First-principles data

We ran harmonic transition-state theory on r2SCAN+rVV10//rev-vdW-DF2 on the reaction MoCp(CO)2(NO)* + O* → Mo(CO)2(NO)* + cyclo[CH(O)CHCHCHCH]* on Mo(110) precovered with 11.4 O per nm² (periodic surface cell of 1.75 square nanometres) (remark: the same calculation in rev-vdW-DF2 missed its lab check on clean surfaces' barriers; the layer rearranges into a higher form than its reference, and a lower one may exist; the layer rearranges into a lower form than its reference; the layer has a lower arrangement that the search missed; the path's real top is probably higher; only an estimate, as no saddle converged; may be too fast, as any rise to the separated fragments isn't counted) and found that its log10 of the forward rate constant in s⁻¹ (200 °C, per site at unit coverages) is -33.3, its log10 of the forward rate constant in s⁻¹ (300 °C, per site at unit coverages) is -25.0 and its log10 of the forward rate constant in s⁻¹ (400 °C, per site at unit coverages) is -19.2.

We ran PBEsol (partly with r2SCAN force constants) + T-matrix and Boltzmann transport on Mg in an interstitial position in tetragonal rutile SnO2 (+2 charge state, excluding phonon scattering by free carriers, isotropic average) (remark: the same calculation in r2SCAN missed its lab check on dopants that give free carriers; the defect's scattering is probably a little low) and found that its threshold defect concentration (lowering the lattice thermal conductivity at 300 K by 10%) is 2.1e+19 cm⁻³ and its threshold defect concentration (lowering the lattice thermal conductivity at 300 K by 50%) is 3e+20 cm⁻³.

When the reaction Ni* + 2 Cl* + 2 CH3COOH(g) → Ni vacancy + Ni(CH3COO)2(g) + 2 HCl(g) at a top Ni atom (originally bonded to 5 Cl) on (10-14) surface of NiCl2 (in-plane supercell area: 1.44 nm2) is calculated with RPBE//r2SCAN+rVV10 (remark: r2SCAN+rVV10 missed its lab check on which materials etch; a structure isn't fully relaxed; another spin state is close in energy), the overall reaction energy per atom removed is 1.76 eV.

We ran DFT-r2SCAN on an N dangling bond backed by two Si, with the N replaced by Se, near the interface of Si3N4 on polar GaN (2.5 Å deep in a-Si3N4 on N-face GaN (000-1), interface 2) (remark: one site in one model; shallow levels aren't counted) and found that its stable charge with the Fermi level at the VBM of GaN is 2 e and its stable charge with the Fermi level at the CBM of GaN is 0.00 e.

We ran DFT-PBEsol on a single Pt adatom at a close-packed step on vicinal Ta(110) (remark: the same calculation in r2SCAN+rVV10 missed its lab check on metal adatoms) and found that its adsorption energy at the step's foot, from the free atom (negative if bound) is -8.124 eV.

We ran DFT-r2SCAN on a Sn atom occupying an In lattice site paired with a P vacancy in InP (minimum-energy configuration at every charge state) and found that its relaxation volume (charge +2, Fermi level at the valence band top) is 6.6 Å³, its relaxation volume (charge +2, Fermi level at the conduction band bottom) is 34.0 Å³, its slope of the formation energy with tensile biaxial strain in the (001) plane (charge +2, Fermi level at the valence band top) is -26 meV/%, its slope of the formation energy with tensile strain under uniaxial stress along [110] (charge +2, Fermi level at the valence band top, minimum over orientations) is -14 meV/% and its slope of the formation energy with tensile strain under uniaxial stress along [110] (charge +2, Fermi level at the valence band top, maximum over orientations) is -12 meV/%.

We ran DFT-HSE06 on interstitial H near the interface of pseudomorphic Al0.5Ga0.5N on GaN(0001) (5.3 Å into the GaN from interface 1, the Ga face, (0001), of GaN against Al0.5Ga0.5N, bonded to 1 N at charge +1, bonded to 3 Ga at charge -1) (remark: one site in one model; this method missed its lab check) and found that its isotropic H-1 hyperfine coupling of the atom with the most spin (charge state 0) is 1200.1 MHz.

When HF2⁻-induced Si-H bond rupture in the Si(GeH3)3-H cluster of SiGe, with NH4⁺, in water (3 more waters included explicitly, 1 mol dm⁻³ etchant with its components already associated, proceeds associatively) is calculated with PBE0-D3(BJ)/SMD//B3LYP-D4 (remark: this method missed its lab check; the change with temperature is unreliable), the log10 of the Eyring rate per bond in s⁻¹ (80 °C, 1 mol/L of preassociated etchant) is -1.4.

We ran rev-vdW-DF2 on the band of the bend of OH bonded to Hf and Zr (mixed with the Zr-O stretch of OH bonded to Hf and Zr; symmetric Hf-O stretch of OH bonded to two Hf; the lower in wavenumber of 2 such; one mode per cell) at the reacting site after the step O-H* + ZrCl4 → O-ZrCl3* + HCl on hydroxylated monoclinic HfO2(-111), with 2.3 terminal OH and 2.3 bridging OH per nm² (1.3 nm² cell) (remark: such values missed their lab check in r2SCAN+rVV10; the product may have lower forms; less sure, as it couples to atoms that were held) and found that its harmonic wavenumber is 473 cm-1.

When a bilayer of H-MoSTe (Te-Mo-S from the bottom) on H-MoSTe (S-Mo-Te from the bottom) in AbA AbA stacking (sites lettered from the bottom, anions in capitals) is calculated with HSE06-D3(BJ) on r2SCAN+rVV10 geometries (remark: not checked against measurements; sensitive to the layer spacing, which this method didn't relax), the energy relative to AbA BcB stacking is 137.11 meV per unit cell.

We ran RPBE at r2SCAN's lattice on a B atom occupying a C lattice site paired with H in an interstitial position in 3C-SiC (3C polytype, charge 0, C2v symmetry, local vibrational mode: the highest of 3, mainly a stretch of B-H) and found that its harmonic wavenumber is 2496 cm-1.

We ran rev-vdW-DF2 on the band of the Mo-O stretch of O bonded to Mo and two Ru (one mode per cell) at the reacting site after the step MoO2Cl2 → MoO2Cl* + Cl* on Ru(0001), with a quarter layer of O in hcp hollows (2×2) (1.0 nm² cell) (remark: not checked against measurements; the product may have lower forms) and found that its infrared intensity (per cell, field normal to the surface) is 2.3 km/mol.

When a Si atom (bonded to 4 Cl, and to O of the surface) of intact adsorbed SiCl4 on bare monoclinic ZrO2(-111) (coverage 0.75 per nm²) is calculated with PBEsol ΔSCF on r2SCAN+rVV10 geometries (remark: its lab check passed, but had no case like this; at best metastable, as a reacted form is lower), the core-level Si 2p3/2 binding energy (from the vacuum level of the adsorbate-free surface, calibrated to one measured line) is 107.91 eV.

When Au on Ga's site in zinc-blende GaP (F-43m) (charge -1, spin 1/2, about Cs symmetry, nucleus: P with 3 Ga at 2.31 to 2.35 Å and 1 Au at 2.40 Å, 3.85 Å from the atom with the most spin, mean of 2 alike) is calculated with r2SCAN on HSE06 geometries, the net spin on the atom (in its Voronoi cell) is 0.082 electrons.

When an O atom (bonded to 3 In; 3.07 Å from the defect) at an O vacancy holding one H (charge -1; as H on metal; the missing O was bonded to 1 In and 2 Zn; nearest metals Zn at 1.8 Å, In at 2.4 Å, Zn at 2.4 Å, In at 3.4 Å and Zn at 3.7 Å) in amorphous ternary oxide containing indium and zinc in a mole ratio of 1 to 1 is calculated with HSE06 on r2SCAN geometries (remark: such values missed their lab check; a learned potential made the glass; it may ionize in a larger cell; metals trap two of the electrons, and in HSE06 such forms are almost never as stable as charge +1), the quadrupole coupling C_Q of ¹⁷O is 6.09 MHz.

We ran DD-PBE0 on HSE06 geometries on a Ca atom occupying a Ga lattice site paired with a Mg atom occupying a Ga lattice site in GaN (charge 0, spin 1, about C1 symmetry, nucleus: Ca with 4 N at 2.19 to 2.27 Å, part of the defect, 2.23 Å from the atom with the most spin) and found that its quadrupole coupling eQVzz/h of ⁴³Ca is -3.03 MHz and its net spin on the atom (in its Voronoi cell) is 0.086 electrons.

When the reaction Ni* + 2 HCl(g) + PMe3(g) → Ni vacancy holding 2 H + NiCl2(PMe3)(g) at a top Ni atom (originally bonded to 5 O) on NiO(100) at zero adsorbate coverage (in-plane supercell area: 1.38 nm2) is calculated with ωB97M-V//r2SCAN+rVV10 (remark: not checked against measurements; a structure isn't fully relaxed; another spin state is close in energy), the overall reaction energy per atom removed is -0.48 eV.

When S on As's site in zinc-blende AlAs (F-43m) (in its lowest form at each charge) is calculated with DFT-HSE06 (remark: not checked against measurements), the relaxation volume (charge +1, Fermi level at the valence band top) is -5.7 Å³, the relaxation volume (charge +1, Fermi level at the conduction band bottom) is -9.1 Å³, the slope of the formation energy with tensile biaxial strain in the (001) plane (charge +1, Fermi level at the valence band top) is 28 meV/% and the slope of the formation energy with tensile strain under uniaxial stress along [110] (charge +1, Fermi level at the valence band top) is 14 meV/%.

We ran PBE0-D3(BJ)//ωB97X-D3(BJ) on the reactant complex of the gas-phase reaction Mo(MeCp)(CO)(NO) + Si(OH)(OSiH3)3 → MoH(OSi(OSiH3)3)(MeCp)(CO)(NO) (singlet; second reactant: a molecular model of a lone silanol; surface modeled: silica) (remark: not checked against measurements) and found that its enthalpy at 298 K relative to the separated reactants is -176.8 kJ/mol.

When an O atom (bonded to 4 Zn; 3.41 Å from the defect) at interstitial H (charge +1; as a hydroxyl; nearest metals Zn at 2.4 Å, Zn at 2.4 Å, Zn at 2.5 Å, Zn at 2.6 Å and Zn at 2.8 Å) in amorphous ternary oxide containing gallium and zinc in a mole ratio of 1 to 5 is calculated with DFT-r2SCAN (remark: such values missed their lab check; a learned potential made the glass; includes a lasting rearrangement of the glass; the sign means little, as η is near 1), the quadrupole coupling C_Q of ¹⁷O is -2.05 MHz and the field-gradient asymmetry η is 0.99.

When an In atom (with a share of the trapped electrons; neighbours O at 2.17, 2.19, 2.19 and 2.27 Å; nearest metal In at 2.99 Å; 1.89 Å from the defect) at an O vacancy with one H 2.9 Å away (charge -1; as H on metal; the missing O was bonded to 3 In and 1 Zn; the metals nearest to the vacant site are In at 1.9 Å, In at 2.1 Å, Zn at 2.2 Å, In at 2.2 Å and In at 3.6 Å) in amorphous In-Ga-Zn oxide (In:Ga:Zn = 4:1:1) is calculated with HSE06 on r2SCAN geometries (remark: such values missed their lab check, which had only other elements; a learned potential made the glass; it may ionize in a larger cell; metals trap two of the electrons, and in HSE06 such forms are almost never as stable as charge +1), the quadrupole coupling C_Q of ¹¹⁵In is 246 MHz and the field-gradient asymmetry η is 0.58.

When antisite As on the Ga sublattice paired with a S atom occupying an As lattice site in GaAs (charge +1, atom: S with 3 Ga at 2.35 to 2.36 Å, part of the defect) is calculated with PBEsol ΔSCF on r2SCAN geometries (remark: such values missed their lab check, which had only other elements; one k-point can split like atoms by about 0.3 eV), the core-level S 2p binding-energy shift (relative to S on As's site at charge +1) is -0.76 eV.

We ran HSE06 ΔSCF on r2SCAN+rVV10 geometries on a surface Al atom (bonded to 3 O, and to Cl of the adsorbate; 0.4 Å above the adsorbate-free surface's top heavy atom; Al-O 1.69 to 1.84 Å, Al-adsorbate Cl 2.28 Å; one of 2 alike) beside the adsorbed product of the step SiCl3* → SiCl2* + Cl* (earlier: Si2Cl6 dissociates at its bond to SiCl3; SiCl3 = trichlorosilyl) on bare α-Al2O3 (0001) substrate (surface coverage 0.73 nm⁻²) (remark: its lab check passed, but had no case like this; its calibration, in a metal, may not carry over; the product may have lower forms) and found that its core-level Al 2p3/2 binding energy (from the vacuum level of the adsorbate-free surface, calibrated to one measured line) is 79.50 eV.

We ran ωB97X-D3(BJ) on the gas-phase formation of SiCl(OH)3 and CH4 from SiCl(CH3)(OH)2 and H2O by protonolysis and found that its reaction entropy at 298 K and 1 bar is -19.0 J/(mol K) and its zero-point contribution to the reaction enthalpy is 2.0 kJ/mol.